Simulation summary

| compound | space group | case | functional | remark | result |
|---|---|---|---|---|---|
| rhombohedral ordered Hf0.5Zr0.5NiSn | R3m, no. 160 | - | PET-MAD-S 1.6+D3(BJ) (machine-learned potential) | - | volume per atom 18.5 Å³ per atom |
| trigonal ordered CdS0.5Se0.5 | P3m1, no. 156 | +1% axial strain in the [0001] direction | PBEsol | without LO-TO splitting | highest phonon wavenumber at q = 0 (without LO–TO splitting) 262 1/cm |
| cubic Mn3Ru4AgO12 | Im-3, no. 204 | - | PBE+U | - | net magnetic moment μ 0.30 μ_B/atom |
| hexagonal Mg2ZnO3 | P63/mmc, no. 194 | - | BLYP+D3 | doubtful: it includes the strain energy of another functional's geometry | E − E(P-3m1 ordering) -4.198 meV/atom |
| rhombohedral GeBiSbTe4 | R3m, no. 160 | -0.8% isotropic strain within the (0001) plane | rVV10 | - | strain energy per atom 0.848 meV/atom; mean biaxial stress (tension positive) -0.539 GPa |
| KLaSn2O6 | P4/mmm | - | vdW-DF-cx | - | electron effective mass m* 0.19 m0 |
| tetragonal Sr3Zr2O7 | I4/mmm, no. 139 | in the Sr3Ti2O7 lattice | LAK | - | electron effective mass m* 0.50 m0 |
| orthorhombic Li2Sr2CTe | Pmn21, no. 31 | +0.8% axial strain in the [100] direction | PBEsol | - | volume per atom 21.8 Å³ per atom |